Calculated properties

PET-MAD-S 1.6 (machine-learned potential) gives AgAl2Au3Hg2Sc8 (space group Cm, No. 8) a volume per atom of 20.1 Å³/atom.
r²SCAN gives the (110) surface of Sc3Co2Pd (space group P4/mmm) (8.9 Å film) a mean nearest-neighbour distance of 2.659 Å, a separation of the film's two opposite outermost atomic planes of 6.867 Å and a minimum atomic pair distance r_min of 2.565 Å.